Task: estimate the transition-state theory on rev-vdW-DF2//r²SCAN+rVV10 result for tetrakis(dimethylamido)hafnium adsorbed on a full inhibitor layer of butanethiol (bound by BuSH + OH* → C4H9S* + H2O; 5.2 per nm²), less one molecule per cell, on amorphous InGaZnO4 with 6.9 OH/nm² (1.16 nm² supercell, gas pressure 10 Pa) (remark: not checked against measurements; one patch of a glass that a learned potential made; the slab has a lower form; with estimated vibrations).
Answer: lg θeq for molecular adsorption at 250 °C, with no reactions considered -11.4

Task: estimate the LAK on r²SCAN geometries result for an O atom (bonded to 1 In, 1 Ga and 2 Zn at 1.89 to 2.39 Å) in amorphous In-Ga-Zn oxide (In:Ga:Zn = 2:2:1) (defect-free, quenched sample 4) (remark: such values missed their lab check; a learned potential made the glass).
Answer: NQCC C_Q for ¹⁷O -2.22 MHz

Task: estimate the r²SCAN+rVV10 result for a free-standing (001) film of 12 cation layers cut from polar orthorhombic (Pca21) ZrO2 (polar axis c, with 1 × (OH⁻ added on the positive face and H⁺ added on the negative face) per 27 Å² cell) (remark: not checked against measurements; sensitive to the arrangement of H; the k-mesh can miss a band edge).
Answer: ionization potential (IP) on the positive-polarization side 6.81 eV, ionisation potential at the negatively polarised face 6.44 eV, electron affinity of the positive polar surface 2.78 eV, P− surface electron affinity 2.42 eV and calculated energy gap (counting any surface states) 4.02 eV

Task: estimate the ωB97X-D3(BJ) result for the product complex of the vapor-phase ligand redistribution RhCl(CO)2 + Zn(C2H5)2 → Rh(C2H5)(CO)2 + Zn(C2H5)Cl (total electron spin 0).
Answer: r(Zn–Cl) for the bond made in the reaction 2.32 angstrom and Mayer bond order of the Zn–Cl bond formed in the reaction 0.62

Q: What does rev-vdW-DF2 give for the reaction Si(CH3)(OC(CF3)(CHC(CF3)(O)))* → hfac* + SiCH3* on Ru(0001) (hfac: hexafluoroacetylacetonate) (remark: not checked against measurements)?
A: The reaction energy relative to isolated adsorbed species, without coadsorbate interactions is -0.04 eV.

Task: estimate the r²SCAN result for palladium on the molybdenum sublattice at the γus configuration for (112) slip by 1/2[11-1] in cubic molybdenum (space group Im-3m).
Answer: palladium Bader net charge at the nearest site to the fault plane -0.86 e, nearest-neighbour distance of Pd at the site closest to the fault plane 2.691 angstrom, net atomic charge of Pd from Bader analysis, far from the fault -0.88 e, shortest bond length of Pd in the bulk-like region away from the fault 2.775 angstrom and relaxation volume Ω_rel in the bulk-like region distant from the fault -0.5 Å³

Q: What does r²SCAN give for tetragonal (P42/nmc) Hf0.5Zr0.5O2 with Ce on 12.5% of the cation sites (clamped to the polar phase's (111) plane at +2% biaxial strain, in its own lowest orientation, one quasi-random Hf14Zr14Ce4O64 cell) (remark: not checked against measurements; the tetragonal cell is distorted, and is tetragonal only on average)?
A: The calculated energy gap (counting any defect levels) is 2.37 eV.

Q: What does a collision-limit estimate on CCSD(T)//PBE0-D3(BJ) give for the gas-phase reaction Co(SiH3)(CO)4 → Co(SiH3)(CO)3 + CO (remark: not checked against measurements; a large T1 diagnostic)?
A: The upper-bound log10 k(p→∞) at 200 °C, with k in s⁻¹ is 2.3, the upper-bound log10 k(p→∞) at 300 °C, with k in s⁻¹ is 5.1 and the upper-bound log10 k(p→∞) at 400 °C, with k in s⁻¹ is 7.0.

Q: What does r²SCAN-D4//ωB97X-D3(BJ) give for the gas-phase dissociative ionization e⁻ + Au(NH3) → Au + NH3⁺ + 2 e⁻ (remark: not checked against measurements)?
A: The 0 K thermochemical threshold energy is 10.66 eV.

Task: estimate the r²SCAN-D4/SMD//B3LYP-D4 result for the aqueous cleavage of the Si-Si bond of SiH2(OH)-Si(SiH3)(GeH3)2 (a cluster model of SiGe) by water (3 further explicit waters, in pure water, direct path with no adduct) (remark: this method missed its lab check; the change with temperature is unreliable).
Answer: log10 of the Eyring rate constant per bond (s⁻¹) in pure water at 80 °C 0.7 and log10 of the Eyring rate constant per bond (s⁻¹) in pure water at 160 °C 1.2

Task: estimate the B2GP-PLYP-D3(BJ)//ωB97X-D3(BJ) result for the gas-phase dissociation nBuSH → CH2CH2SH + C2H5 (parent molecule: 1-butanethiol) (remark: not checked against measurements).
Answer: bond dissociation energy (BDE) at 0 K 3.58 eV

Q: What does optB88-vdW//rev-vdW-DF2 give for the reaction Si(CH3)2(N(C(CH3)(NCH3))(CH3))* → Me-amd* + Si(CH3)2* on Cu(111) (Me-amd: N,N'-dimethylacetamidinate) (remark: not checked against measurements)?
A: The reaction energy relative to isolated adsorbed species, without coadsorbate interactions is 0.62 eV.

Q: What does PBE0-D3(BJ)//ωB97X-D3(BJ) give for the gas-phase reaction Ir(CH2CHCH2)(CO)3 + HCOOH → Ir(HCOO)(CO)3 + CH3CHCH2 (remark: the same calculation in ωB97M-V missed its lab check on transition metals' reaction enthalpies)?
A: The ΔrH(298 K) is -5.9 kJ mol⁻¹.

Q: What does ωB97M-V//ωB97X-D3(BJ) give for the gas-phase formation of SiH3SiHCl2 and HN(CH3)2 from SiH3N(CH3)2 and SiH2Cl2 by silylation (remark: not checked against measurements)?
A: The ΔrH(298 K) is 53.4 kJ mol⁻¹, the Gibbs free energy change for the reaction at 100 °C and 1 bar is 49.8 kJ mol⁻¹, the Gibbs free energy change for the reaction at 200 °C and 1 bar is 48.9 kJ mol⁻¹, the Gibbs free energy change for the reaction at 300 °C and 1 bar is 48.1 kJ mol⁻¹ and the Gibbs free energy change for the reaction at 400 °C and 1 bar is 47.2 kJ mol⁻¹.

Q: What does PBEsol on r²SCAN geometries give for an extra Mo atom in amorphous GeSe2 (charge +2, Fermi level at mid-gap, mean over cells' lowest sites) (remark: not checked against measurements; a learned potential made the glass; the guest binds to a flaw of the glass in some cells; the glass settled further in some cells)?
A: The insertion energy relative to bulk Mo is 0.84 eV and the solution energy (atomic Mo reference) is -6.27 eV.

Task: estimate the scalar-relativistic PBE0 result for the Cd–W pair (neutral atoms, isolated) (lowest-energy state found, classical scattering from the repulsive branch, as a function of c.m. collision energy) (remark: not checked against measurements).
Answer: momentum-transfer cross section at 100 eV 5.39 Å², momentum-transfer cross section at 300 eV 3.46 Å², momentum-transfer cross section at 1000 eV 2.02 Å² and momentum-transfer cross section at 3000 eV 1.14 Å²